With GFN1-xTB (tight binding), we obtain for ordered Si0.5Ge0.5 (Cm) a cell volume per atom of 23 Å³ per atom.